{"formula": "YAg6Al4", "sg": "P-6m2", "case": "neutral Al vacancy (10-fold site), 33-atom cell", "xc": "r²SCAN", "electronic DOS in a window of about ±0.4 eV centered on the Fermi energy [states/eV per atom]": 0.382}
{"formula": "Ti2V2AlN3", "sg": "P63/mmc", "case": "substitutional O on the N site (next to 6 Ti), x_O = 5.56%", "xc": "OFR2", "electronic DOS in a window of about ±0.4 eV centered on the Fermi energy [states/eV per atom]": 0.547}
{"formula": "AgCu4In", "sg": "F-43m", "case": "neutral In monovacancy, 24-atom host supercell", "xc": "HSE06", "electronic DOS in a window of about ±0.4 eV centered on the Fermi energy [states/eV per atom]": 0.261}
{"formula": "Ta3Cr8Ga", "sg": "P3m1", "case": "substitutional Mo on the Cr site (site 2 of 4), on 1 of 24 sublattice sites", "xc": "optB88-vdW", "electronic DOS in a window of about ±0.4 eV centered on the Fermi energy [states/eV per atom]": 0.876}
{"formula": "LiTcF6", "sg": "Fm-3m", "xc": "BLYP", "electronic DOS in a window of about ±0.4 eV centered on the Fermi energy [states/eV per atom]": 0.994}
{"formula": "Mn2Ga", "sg": "I4/mmm", "xc": "TPSS", "electronic DOS in a window of about ±0.4 eV centered on the Fermi energy [states/eV per atom]": 0.950}
{"formula": "RuCu3Al6", "sg": "P3m1", "case": "neutral Cu self-interstitial, 40-atom host supercell", "xc": "r²SCAN", "electronic DOS in a window of about ±0.4 eV centered on the Fermi energy [states/eV per atom]": 0.191}
{"formula": "CrPt6Cu", "sg": "Fm-3m", "case": "neutral Cr on the Cu site, 32-atom host supercell", "xc": "r²SCAN", "electronic DOS in a window of about ±0.4 eV centered on the Fermi energy [states/eV per atom]": 1.073, "spin polarization ratio near the Fermi energy [%]": 26.46, "largest atomic spin magnetic moment [μB]": 3.215}